Simulation summary

r²SCAN+rVV10 run on HexSH adsorbed on bare Co(0001), molecular adsorption, coverage 0.68 nm⁻² (remark: at best metastable, as a reacted form is lower in r2SCAN+rVV10) finished: deformation energy of the surface = 0.12 eV, deformation energy of the adsorbate = 0.06 eV, interaction energy of the deformed adsorbate and surface = -2.00 eV, nonlocal dispersion term of the adsorption energy = -0.65 eV
r2SCAN run on amorphous InGaZnO4 (a-InGaZnO4), In atom (with a share of the trapped electrons; neighbours O at 2.20, 2.20, 2.21 and 2.29 Å; nearest metal Zn at 2.64 Å; 1.67 Å from the defect) at an O vacancy (charge 0; the missing O was bonded to 1 In, 1 Ga and 2 Zn; nearest metals In at 1.7 Å, Zn at 1.9 Å, Zn at 2.1 Å, Ga at 2.6 Å and In at 3.3 Å) (remark: not checked against measurements; a learned potential made the glass; with the core hole its sign may differ) finished: initial-state In 1s binding-energy shift (relative to its element's mean in the defect-free film) = -0.01 eV, initial-state In 1s binding-energy shift (relative to the same atom without the defect) = 0.05 eV
rev-vdW-DF2//r²SCAN+rVV10 run on disordered RuO2 layer on Ru(0001), with 3.8 OH per nm² (a model of ruthenium's native oxide), reaction O-[C3H9Si]* + Hf(NMe2)4 → O-Hf(NMe2)3* + [C3H9Si]NMe2 (Hf(NMe2)4 = tetrakis(dimethylamido)hafnium) at a full inhibitor layer of (dimethylamino)trimethylsilane (bound by SiMe3(NMe2) + H* → SiC3H9* + C2H7N; 2.5 per nm²), 1.57 nm² supercell (remark: not checked against measurements; a structure isn't fully relaxed; from a constrained structure, not a true saddle; its electronic state is in doubt; one patch of a glass that a learned potential made; the true top may be higher) finished: transition-state energy (relative to the separated reactants) = 1.87 eV, activation barrier (from the adsorbed state) = 2.48 eV
ωB97M-V//ωB97X-D3(BJ) run on gas-phase ion-pair formation e⁻ + 1-C4F8 → C2F5⁺ + C2F3⁻ + e⁻, parent molecule: octafluoro-1-butene (remark: not checked against measurements) finished: thermochemical threshold energy at 0 K = 11.35 eV
HSE06//r²SCAN+rVV10 run on hydroxylated anatase TiO2 (001) slab, 4.7 terminal OH per nm², 3.1 OH per nm² replaced by F, 1.28 nm² surface cell (remark: a rebuilt layer, which a real surface needn't reach) finished: shift of the vacuum level from the unmodified surface (against the potential deep in the slab) = 0.68 eV
r2SCAN run on In-Ga-Zn oxide (amorphous, 3:1:2 metal atomic ratio), In atom (bonded to 6 O at 2.10 to 2.43 Å), defect-free, melt-quenched sample 3 (remark: such values missed their lab check, which had only other elements; a learned potential made the glass; the sign means little, as η is near 1) finished: quadrupole coupling C_Q of ¹¹⁵In = 208 MHz, field-gradient asymmetry η = 0.95
B2GP-PLYP-D3(BJ)//ωB97X-D3(BJ) run on reaction Ni(CO)3(NH3)(g) → Ni(CO)3(g) + NH3(g) (remark: not checked against measurements) finished: bond dissociation energy at 0 K = 1.04 eV
r2SCAN run on zinc-blende GaAs [F-43m], Sn on Ga's site, charge +1 (remark: such values missed their lab check; one k-point can split like atoms by about 0.3 eV) finished: initial-state As 3d binding-energy shift from the perfect crystal (mean over 4 atoms 2.6 Å from the defect's centre) = 0.51 eV
r²SCAN on r²SCAN+rVV10 geometries run on bare monoclinic ZrO2(-111), N atom (bonded to 2 C and Hf; one of 2 alike) of intact adsorbed Hf(NMe2)4, coverage 0.75 per nm² finished: Bader charge of N (ground state) = -1.29 e, Bader charge of N (with the core hole, counting its charge) = -1.20 e, adsorbate's gain of Bader electrons with the core hole (which overstates the charge transfer) = 0.18, range of the initial-state N 1s shifts over the like atoms (highest less lowest) = 0.23 eV
ωB97M-V//ωB97X-D3(BJ) run on gaseous MoClI, name: chloroiodomolybdenum finished: change in the cation's energy on relaxing from the neutral's geometry = -0.13 eV, change in the anion's energy on relaxing from the neutral's geometry = -0.69 eV
r2SCAN run on amorphous GaZnO_x (Ga/Zn = 1/2), O atom (bonded to 2 Ga and 2 Zn at 1.87 to 2.18 Å), defect-free, melt-quenched sample 2 (remark: such values missed their lab check; a learned potential made the glass) finished: quadrupole coupling C_Q of ¹⁷O = 3.37 MHz, field-gradient asymmetry η = 0.80
TASK on r²SCAN+rVV10 geometries run on Ta-doped 2H-MoTe2 (P63/mmc) with 3.12% of Mo sites substituted (4.1×10²⁰ cm⁻³), bulk layered host at its undoped r2SCAN+rVV10 lattice constants, regularly spaced neutral dopants, without spin-orbit effects (remark: not checked against measurements) finished: Fermi level below the valence band edge (undoped host with as many holes in rigid bands) = 0.113 eV, density of states at the Fermi level (undoped host with as many holes in rigid bands) = 6.8e+21 per eV per cm³
HSE06 on r²SCAN geometries run on 3C-SiC (F-43m) containing 1.8×10²¹ cm⁻³ of substitutional Al_Si (3.7% of the Si sublattice), periodic charge-neutral doping, pristine r2SCAN lattice constants, SOC not included (remark: not checked against measurements) finished: number of free holes per dopant = 1, calculated band gap of the undoped host = 2.224 eV
ωB97M-V/C-PCM//B3LYP-D4 run on Si-H cleavage by OH⁻(aq) in Si(OH)2F-H, 1 M etchant, 3 more waters treated explicitly, associative channel (remark: this method missed its lab check; in ωB97M-V/SMD it lies below a neighboring minimum, so is no barrier from that side) finished: Gibbs energy of the third transition state relative to the separated reactants (H transfer, 25 °C) = -7.8 kJ/mol
r²SCAN+rVV10 run on clean W(110), reaction BH3 → BH2* + H* (dissociative adsorption), 1.13 nm² surface cell finished: Bader charge of the reacting B atom at the transition state = 0.60 e, Bader charge of the reacting H atom at the transition state = -0.40 e
r²SCAN+rVV10 run on non-crystalline Ta2O5, reaction Ta-O + H2O → Ta-OH + H-O of one molecule with one Ta-O bond, attack at the Ta of one TaO6 unit, 1.92 Å bond picked for low final-state energy, leaving O shared by 2 Ta with a bridging angle of 143° (remark: a learned potential made the glass) finished: calculated gap of the cell at Γ (before the molecule comes) = 3.66 eV, calculated gap of the cell at Γ (with the molecule beside it, before it reacts) = 3.69 eV
HSE06 (partly with r²SCAN force constants) + T-matrix and Boltzmann transport run on AlN, Si_i center, +4 charge state, 1 × 10²⁰ defects per cm³, excluding scattering by free carriers, isotropic average (remark: the same calculation in r2SCAN missed its lab check on dopants that give free carriers; the defect's scattering is probably a little low; rough, as an atom is too loosely held to be harmonic) finished: lattice thermal conductivity at 200 K = 139 W/(m K), lattice thermal conductivity at 400 K = 86.4 W/(m K), lattice thermal conductivity at 600 K = 65.7 W/(m K)
transition-state theory on r²SCAN+rVV10 run on clean Ru(0001), reaction Hf(NO3)4 → HfN4O12* (with its ring open) at a full inhibitor layer of acetic acid (bound by AcOH → C2H3O2* + ½ H2; 7.6 per nm²), surface cell area 1.57 nm², p = 10 Pa (remark: not checked against measurements; a product has no bond to the surface, and might desorb; an inhibitor lifts off the surface, over an unknown barrier; includes a rearrangement of the surface; the adsorbed precursor is ionized, so this holds only at about one per cell; the inhibitors move aside, over an unknown barrier; with estimated vibrations) finished: log10 of the net rate per site in s⁻¹, ignoring competing reactions (150 °C) = 1.9, log10 of the net rate per site in s⁻¹, ignoring competing reactions (250 °C) = 1.1, log10 of the net rate per site in s⁻¹, ignoring competing reactions (350 °C) = 0.7
r²SCAN-D4//ωB97X-D3(BJ) run on gas-phase dissociative ionization e⁻ + AsH(vinyl) → AsH⁺ + C2H3 + 2 e⁻ (remark: not checked against measurements) finished: thermochemical threshold energy at 0 K = 12.72 eV
r²SCAN+rVV10 run on pyridine adsorbed on a free sheet of graphene, coverage 0.77 per nm², intact finished: adsorption energy (negative if bound) = -0.44 eV
PBEsol run on γ-AlTi, at the r2SCAN equilibrium geometry finished: product ρλ of resistivity and mean free path (constant mean free path, along a) = 8.17 ×10⁻¹⁶ Ω m², product ρλ of resistivity and mean free path (constant mean free path, along c) = 10.3 ×10⁻¹⁶ Ω m², product ρλ of resistivity and mean free path (constant mean free path, from the conductivity's mean over directions) = 8.76 ×10⁻¹⁶ Ω m²
HSE06 (partly with r²SCAN force constants) + T-matrix and Boltzmann transport run on 3C-SiC, Pt_C center, charge q = 0, n_def = 1×10²⁰ cm⁻³ (remark: the same calculation in r2SCAN missed its lab check; from a small supercell, whose images affect the defect strongly) finished: lattice thermal conductivity at 200 K = 173 W/(m K), lattice thermal conductivity at 400 K = 130 W/(m K), lattice thermal conductivity at 600 K = 103 W/(m K)
r²SCAN-D4//rev-vdW-DF2 run on solid Ce(C5HMe4)3 (C5HMe4 has SMILES Cc1c(C)c(C)[cH-]c1C), molecular crystal, space group R-3, 2 formula units per primitive cell (remark: the same calculation in rev-vdW-DF2 missed its lab check on differences between like compounds; melting and decomposition are ignored; this method overstates metal-organics' vapor pressures, on average over tenfold) finished: log10 of the vapor pressure in Pa (25 °C) = -5.6, log10 of the vapor pressure in Pa (200 °C) = 2.8, log10 of the vapor pressure in Pa (250 °C) = 4.2, log10 of the vapor pressure in Pa (300 °C) = 5.3, sublimation temperature at a vapor pressure of 1 Torr = 450 K
r²SCAN-D4//PBE0-D3(BJ) run on the gas-phase reaction [Y(NH2)3]2 → 2 Y(NH2)3 (remark: not checked against measurements) finished: dissociation enthalpy at 298 K = 261.8 kJ/mol
r²SCAN-D4/SMD//B3LYP-D4 with 12 explicit outer waters run on aqueous equilibrium [RuF5(H2O)]²⁻ ⇌ [RuF5(OH)]³⁻ + H⁺ (remark: the same calculation in ωB97M-V/SMD missed its lab check; the method's mean absolute error on like measurements is 2.6 log units) finished: pKa at 25 °C = 9.0
PBE0-D3(BJ) on r²SCAN+rVV10 geometries run on non-crystalline Al2O3, reaction Al-O + HBr → Al-Br + H-O of one molecule with one Al-O bond, bond selected as typical, Al–O distance 1.74 Å, first shell of 4 O for the attacked Al and 3 Al for the leaving O, Al–O–Al angles involving the bond 114°, 116° (remark: the same calculation in r2SCAN+rVV10 missed its lab check on reaction energies; a learned potential made the glass; other bonds change too; the search is unsure in glasses with a metal; the attacked bond doesn't fully break) finished: reaction energy (from the free gas and the empty glass, negative if favourable) = 0.85 eV
transition-state theory on optB88-vdW//r²SCAN+rVV10 run on clean Cu(111), bis(ethylcyclopentadienyl)ruthenium adsorbed on a full inhibitor layer of 3-hexyne (bound by hexyne → C6H9* + ½ H2; 2.7 per nm²), less one molecule per cell,, surface cell area 1.48 nm², p = 10 Pa (remark: not checked against measurements; with estimated vibrations) finished: log10 of the equilibrium fractional coverage by the intact molecule, ignoring reactions (250 °C) = -3.7
r²SCAN+rVV10 run on β-Si3N4(0001) with 6.0 OH and 6.0 NH per nm², reaction N-H* + RuO4 → N-RuO3(OH)*, 1.50 nm² cell (remark: this method missed its lab check on barriers; a lower path may exist; the slab has a lower form) finished: activation barrier (from the adsorbed state) = 2.24 eV, transition-state energy (relative to the separated reactants) = 1.74 eV
CCSD(T)//ωB97X-D3(BJ) run on Ti(OH) + O channel of gas-phase TiO(OH) dissociation (remark: not checked against measurements; some of this molecule's thresholds have a large triples correction; a ground state's spin is unsure) finished: bond dissociation energy at 0 K = 7.15 eV
ωB97X-D3(BJ) run on gaseous ReOF3⁺, doublet, cation of: trifluorooxorhenium finished: Hirshfeld charge on the Re atom = 1.24 e, Hirshfeld charge on the O atom = -0.07 e, least positive Hirshfeld charge on one F atom = -0.06 e, most positive Hirshfeld charge on one F atom = -0.05 e, Hirshfeld spin population on the Re atom = 0.74, Hirshfeld spin population on the O atom = 0.00
r²SCAN+rVV10 on rescaled rev-vdW-DF2 geometries run on one nitrogen atom incorporated on the aluminum sublattice in the outermost plane of the aluminum-terminated (100) face of RuAl, relaxed N position: off-site (remark: the same calculation in rev-vdW-DF2 missed its lab check on pure metals) finished: substitution energy (N taken from gaseous NH3 minus 3/2 H2, Al returned to solid Al) = 3.01 eV, segregation energy (from the like site 5.8 Å deep, negative if this site is favored) = -1.96 eV
transition-state theory on r²SCAN+rVV10 run on pristine TiN(100), HfI4 adsorbed, 1.16 nm² supercell (remark: not checked against measurements) finished: Arrhenius activation energy of molecular desorption (250 °C) = 3.81 eV, log10 of the prefactor of molecular desorption in s⁻¹ (250 °C) = 18.5, log10 of the rate constant of molecular desorption in s⁻¹ (150 °C) = -26.9, log10 of the rate constant of molecular desorption in s⁻¹ (250 °C) = -18.2, log10 of the rate constant of molecular desorption in s⁻¹ (350 °C) = -12.3, log10 of the rate constant of molecular desorption in s⁻¹ (450 °C) = -8.1